{"formula": "Mg2RuGa3", "sg": "#166", "xc": "PET-OMat-S (machine-learned potential)", "remark": "without LO-TO splitting", "highest phonon wavenumber at q = 0 (without LO–TO splitting) [cm⁻¹]": 308}
{"formula": "Sn3Ge8C", "sg": "P3m1", "xc": "MACE-MPA-0 (machine-learned potential)", "bulk modulus B0 [GPa]": 57}
{"formula": "MnP-type iridium monosilicide", "xc": "PBEsol", "remark": "without LO-TO splitting", "highest phonon wavenumber at q = 0 (without LO–TO splitting) [cm⁻¹]": 435}
{"formula": "Sr4SnSe5", "sg": "R-3m", "xc": "r2SCAN", "harmonic average of the effective mass of holes over crystal directions [m_e]": 2.502}